Simulation summary

[HISS] K4SiGeP4 (I222), uniaxially strained by -1% along [001]: calculated electronic band gap = 2.13 eV